Calculated properties

Calculations on Mo1 N8 U2 W1 (I4/mmm) with HSEsol yield an average volume per atom of 10 Å^3/atom.
Calculations on rock salt aluminum monophosphide with GFN1-xTB (tight binding) yield an average volume per atom of 17 Å^3/atom.
With MACE-MPA-0 (machine-learned potential), we obtain for L12 Mn₃Sb (Pm3̄m) an average volume per atom of 14 Å^3/atom.
Calculations on Cu3 Ta4 (P6/mmm) with HSE06 yield an average volume per atom of 15 Å^3/atom.
Calculations on Ba2 Ir1 O6 (Fm3̄m) with MACE-MPA-0 (machine-learned potential) yield an average volume per atom of 16 Å^3/atom.
Calculations on Ru1 Te6 V3 (R3̄) with r2SCAN (remark: not the ground state) yield an average volume per atom of 24 Å^3/atom.
Calculations on LaPt3Au (Imm2) with r2SCAN yield an average volume per atom of 20 Å^3/atom.
Calculations on ordered Ir₂Si₀.₇₅Ge₀.₂₅ (Pm) with MACE-MPA-0 (machine-learned potential) yield an average volume per atom of 14 Å^3/atom.
Calculations on SnAgAuInBi (P3m1) with PBEsol yield an average volume per atom of 28 Å^3/atom.
Calculations on Ag2 Ni1 Pd3 V6 (C2/m) with PBEsol yield an average volume per atom of 14 Å^3/atom.
Calculations on Mg1 Sb2 Sn2 (Cmc2₁) with PBEsol yield an average volume per atom of 27 Å^3/atom.
With MACE-MPA-0 (machine-learned potential), we obtain for Hf2 La2 O5 Se2 (I4/mmm) an average volume per atom of 19 Å^3/atom.
Calculations on SrPS4 (P-1) with PBEsol yield an average volume per atom of 24 Å^3/atom.
Calculations on ordered InP₀.₂₅As₀.₇₅ (Pmn2₁) with HSE06 yield an average volume per atom of 28 Å^3/atom.
With PET-OMat-S (machine-learned potential), we obtain for HfZr3Co4Zn2 (C2) an average volume per atom of 16 Å^3/atom.
Calculations on Pt4 Rh3 (Fmmm) with PET-OMat-S (machine-learned potential) yield an average volume per atom of 15 Å^3/atom.